Calculated properties

Crystal & Symmetry & Method & D_calc [g/cm³] & ΔE vs. competing phases [meV per atom] \\
\hline
RbHoP₂O₇ & #14 & r²SCAN+rVV10 & 4.10 & 21 \\